Computed values

| Compound | System | Method | Remark | Result |
|---|---|---|---|---|
| Ru(CO)4 adsorbed on CO-precovered Ru(0001) with 7.9 CO per nm² | simulation cell of 1.02 nm² in the surface plane | rev-vdW-DF2 | a ligand is bound by another atom than usual | shortest bond from adsorbate Ru to surface Ru 2.72 Å; shortest bond from adsorbate C to surface Ru 2.03 Å; Ru-O bond length within the adsorbate 2.34 Å; longest C-O bond length within the adsorbate 1.23 Å; longest Ru-C bond length within the adsorbate 1.95 Å |
| Ru(chd) adsorbed on Al/Ru-terminated RuAl(110) | chd: 1,3-cyclohexadiene | rev-vdW-DF2 | - | shortest bond from adsorbate Ru to surface Ru 2.35 Å; shortest bond from adsorbate Ru to surface Al 2.63 Å; longest Ru-C bond length within the adsorbate 2.31 Å; longest C-C bond length within the adsorbate 1.54 Å |